DFT results

non-crystalline In–Ga–Zn oxide with [In]:[Ga]:[Zn] = 2:3:1, In atom (bonded to 5 O; 2.99 Å from the defect) at an O vacancy holding one H (charge +1; as H on metal; the missing O was bonded to 2 Ga and 1 Zn; nearest metals Ga at 1.7 Å, Ga at 1.7 Å, Zn at 2.6 Å, Ga at 3.5 Å and Zn at 3.5 Å) | DFT (r2SCAN) (remark: such values missed their lab check, which had only other elements; a learned potential made the glass; includes a lasting rearrangement of the glass) | ¹¹⁵In nuclear quadrupole coupling constant (C_Q) 102 MHz | EFG asymmetry parameter η 0.85
amorphous In-Ga-Zn oxide (In:Ga:Zn = 10:1:1), In atom (bonded to 5 O; 3.79 Å from the defect) at an O vacancy with one H 2.1 Å away (charge -1; as H on metal; the missing O was bonded to 3 In and 1 Zn; the metals nearest to the vacant site are In at 1.6 Å, In at 1.8 Å, Zn at 2.4 Å, In at 2.8 Å and In at 3.5 Å) | HSE06 on r2SCAN geometries (remark: such values missed their lab check, which had only other elements; a learned potential made the glass; it may ionize in a larger cell; metals trap two of the electrons, and in HSE06 such forms are almost never as stable as charge +1) | ¹¹⁵In nuclear quadrupole coupling constant (C_Q) -377 MHz
amorphous In-Zn-O with In:Zn = 2:1, In atom (bonded to 6 O; 3.93 Å from the defect) at an O vacancy (charge 0; the missing O was bonded to 3 In; nearest metals In at 1.7 Å, In at 2.1 Å, In at 3.4 Å, In at 3.6 Å and In at 3.8 Å) | DFT (r2SCAN) (remark: such values missed their lab check, which had only other elements; a learned potential made the glass; it may ionize in a larger cell) | ¹¹⁵In nuclear quadrupole coupling constant (C_Q) -191 MHz | EFG asymmetry parameter η 0.82
amorphous In-Ga-O with In:Ga = 3:1, In atom (bonded to 6 O at 2.16 to 2.28 Å), defect-free, quenched sample 5 | DFT (r2SCAN) (remark: such values missed their lab check, which had only other elements; a learned potential made the glass) | ¹¹⁵In nuclear quadrupole coupling constant (C_Q) 93 MHz | EFG asymmetry parameter η 0.83